DFT results

Formula & Symmetry & System & Method & Result \\
\hline
Ti4TaCo3 & P4/mmm & +1.6% uniaxial strain along [110] & HSE06 & density of states within about 0.2 eV of the Fermi level 0.640 states/eV per atom; energy relative to the unstrained cell 2.157 meV/atom; uniaxial stress, positive in tension 3.195 GPa \\
ZrAgAl & P6̄m2, no. 187 & - & HSE06 & density of states within about 0.2 eV of the Fermi level 0.434 states/eV per atom; mean Fermi velocity 5.226 10⁵ m/s \\
AuSn2Sb & R-3m & +2% biaxial strain in the (0001) plane & r²SCAN & density of states within about 0.2 eV of the Fermi level 0.423 states/eV per atom; mean Fermi velocity 9.800 10⁵ m/s; energy relative to the unstrained cell 2.865 meV/atom; mean in-plane stress, positive in tension 1.174 GPa \\
VTaCSe₂ & P3m1, no. 156 & +1.5% biaxial strain in the (11-20) plane, other dimensions held & rVV10 & density of states within about 0.2 eV of the Fermi level 0.258 states/eV per atom; energy relative to the unstrained cell 3.861 meV/atom; mean in-plane stress, positive in tension 2.352 GPa \\